Computed values

r2SCAN gives Hf on La's site next to Si on La's site in hexagonal La2O3 (P-3m1) (charge +2) (remark: such values missed their lab check) an O 1s binding energy shift relative to defect-free bulk in the initial-state approximation (single atom 4.4 Å from the defect centre) of -0.25 eV.

r2SCAN predicts that C on O's site next to Ga on Zr's site in monoclinic ZrO2 (P21/c) (charge +3, on the O site with 3 Zr at 2.05 to 2.16 Å) (remark: such values missed their lab check) has an O 1s binding energy shift relative to defect-free bulk in the initial-state approximation (single atom 5.2 Å from the defect centre) of 0.83 eV.

r2SCAN predicts that the complex formed by Ta at the Hf position and Sn at the Hf position in monoclinic HfO$_{2}$ (q = -1) (remark: such values missed their lab check) has an initial-state O 1s BE shift vs. pristine bulk (one atom at 3.1 Å from the defect center, lower-valued of 2 distinct environments there) of -0.26 eV, an initial-state O 1s core-level binding energy shift relative to the pristine crystal for an atom 3.1 Å from the defect center (higher value of 2 inequivalent site types at that distance) of 0.10 eV, an initial-state O 1s BE shift vs. pristine bulk (one atom at 3.3 Å from the defect center, lower-valued of 2 distinct environments there) of -0.63 eV, an initial-state O 1s core-level binding energy shift relative to the pristine crystal for an atom 3.3 Å from the defect center (higher value of 2 inequivalent site types at that distance) of 0.08 eV, an O 1s binding energy shift relative to defect-free bulk in the initial-state approximation (single atom 3.9 Å from the defect centre) of 0.04 eV and an O 1s binding energy shift relative to defect-free bulk in the initial-state approximation (single atom 4.0 Å from the defect centre) of -0.51 eV.

r2SCAN gives the complex formed by an O monovacancy and Al at the Ge position in alpha-quartz GeO$_{2}$ (#152) (q = +1) (remark: such values missed their lab check) an O 1s binding energy shift relative to defect-free bulk in the initial-state approximation (single atom 4.7 Å from the defect centre) of 0.96 eV, an O 1s binding energy shift relative to defect-free bulk in the initial-state approximation (single atom 4.8 Å from the defect centre) of 1.60 eV, a Ge 2p binding energy shift relative to defect-free bulk in the initial-state approximation (single atom 4.8 Å from the defect centre) of 0.69 eV, an O 1s binding energy shift relative to defect-free bulk in the initial-state approximation (single atom 5.2 Å from the defect centre) of 0.87 eV and a Ge 2p binding energy shift relative to defect-free bulk in the initial-state approximation (single atom 6.2 Å from the defect centre) of 0.99 eV.